Computed values

We ran r²SCAN shifted to the HSE06 gap on Pr6N3S4Br [Pnma] and found that its refractive index at long wavelengths is 2.49, its electronic permittivity is 6.18, its refractive index at 589 nm is 2.66, its birefringence at long wavelengths is 0.043, its birefringence at 589 nm is 0.062 and its onset of direct absorption at 1 per μm is 2.50 eV.

We ran DFT-r2SCAN on YInWO6 [P42nm] and found that its hole mass (in the ab plane) is 2.5 m_e and its hole mass (along c) is 2.5 m_e.

When Ba2SrOsO6 [I4/m] is calculated with DFT-HSE06, the calculated band gap is 0.92 eV.

We ran r²SCAN+rVV10 on CdInPSe [R3m] and found that its gap slope with pressure is 69.2 meV/GPa, its calculated gap slope with log volume is -4.28 eV, its calculated least direct gap slope with log volume is -4.28 eV and its hydrostatic bulk modulus is 61.9 GPa.

We ran r²SCAN shifted to the HSE06 gap on PtScF₆ (platinum scandium fluoride) [P1̄, no. 2] and found that its refractive index at 589 nm (at 19° from a) is 1.65, its refractive index at 589 nm (at 21° from c) is 1.66 and its refractive index at 589 nm (at 48° from b) is 1.76.

When sarcopside-type Co3(PO4)2 [P21/c] is calculated with r²SCAN+U, the Curie Weiss temperature is -34 K. In experiments on it, the Curie-Weiss temperature is -20 K (magnetic susceptibility).

When Hf2CoIn [C2/m] is calculated with DFT-r2SCAN, the resistivity times mean free path along worst axis is 35.3 ×10⁻¹⁶ Ω m².

We ran DFT-r2SCAN on intermetallic NbNi₂Zn₂ [Cmmm, no. 65] and found that its plasma frequency is 5.33 eV, its rms Fermi velocity is 5.17 ×10⁵ m/s, its resistivity times mean free path is 9.69 ×10⁻¹⁶ Ω m², its lowest plasma frequency is 4.83 eV, its highest plasma frequency is 5.72 eV and its resistivity times mean free path along best axis is 8.06 ×10⁻¹⁶ Ω m².

When intermetallic Sc₅In₂ [R3̄m, no. 166] is calculated with DFT-r2SCAN, the mean Bader charge (Sc) is 0.85 e and the mean Bader charge (In) is -2.13 e.

We ran DFT-r2SCAN on VMoGaC [P63mc] and found that its net moment is 0.00 μB per atom.

We ran DFT-r2SCAN on Pt2VAl [P4/mmm] and found that its mean Bader basin volume (Pt) is 21.3 Å³, its mean Bader basin volume (V) is 10.6 Å³ and its mean Bader basin volume (Al) is 4.6 Å³.

When HfGe2 [Fddd] is calculated with DFT-r2SCAN, the mean Bader charge (Hf) is 1.42 e and the mean Bader charge (Ge) is -0.71 e.

We ran DFT-r2SCAN on intermetallic Sc₄RhPd₂Zn [R3̄m, no. 166] and found that its absorption of a small sphere in water (400 to 700 nm) is 26 μm²/μm³ and its absorption of a small sphere in water (700 to 1350 nm) is 7.0 μm²/μm³.

We ran DFT-r2SCAN on Cu₄NiS₇Si₂ [P1, no. 1] and found that its mean Bader basin volume (Cu) is 13.3 Å³, its mean Bader basin volume (Ni) is 12.9 Å³, its mean Bader basin volume (Si) is 6.2 Å³ and its mean Bader basin volume (S) is 23.5 Å³.

We ran DFT-r2SCAN on Pt2P [Cmc21] and found that its mean Bader basin volume (Pt) is 17.0 Å³ and its mean Bader basin volume (P) is 12.1 Å³.

When intermetallic Ba₃IrIn₃ [C2/m, no. 12] is calculated with DFT-r2SCAN, the nearest neighbours (Ir–In) is 2.77 Å, the nearest neighbours (In–In) is 3.14 Å, the nearest neighbours (Ba–Ir) is 3.28 Å and the nearest neighbours (Ba–In) is 3.48 Å.